PBEsol on HSE06 geometries run on germanium, (O_i–Va_Ge) defect complex, at the measured lattice, charge -1, spin 1/2, about Cs symmetry, nucleus: Ge with 3 Ge at 2.46 to 2.55 Å, 3.19 Å from the atom with the most spin (remark: probably depends on the cell's size; sensitive to the k-mesh; the isotropic part lacks core polarization) finished: isotropic ⁷³Ge hyperfine constant = -176 MHz, b(⁷³Ge) (hyperfine tensor with A∥ = a + 2b) = -3.71 MHz
PBEsol on HSE06 geometries run on zinc-blende Si0.5Ge0.5, (O_i–H_i) defect complex, an ordered alloy, charge 0, spin 1/2, about Cs symmetry, nucleus: Ge with 3 Si at 2.38 to 2.39 Å and 1 O at 2.60 Å, with the most spin (remark: this charge is never the stable one; the isotropic part lacks core polarization) finished: isotropic ⁷³Ge hyperfine constant = -72.2 MHz, b(⁷³Ge) (hyperfine tensor with A∥ = a + 2b) = -15.9 MHz
PBEsol on HSE06 geometries run on rutile GeO2 in P42/mnm, vacancy of O, charge +1, spin 1/2, about C2v symmetry, nucleus: Ge with 5 O at 1.78 to 1.85 Å, 3.7 Å from the atom with the most spin (remark: this charge is never the stable one; the isotropic part lacks core polarization) finished: isotropic ⁷³Ge hyperfine constant = -22.0 MHz, b(⁷³Ge) (hyperfine tensor with A∥ = a + 2b) = -1.01 MHz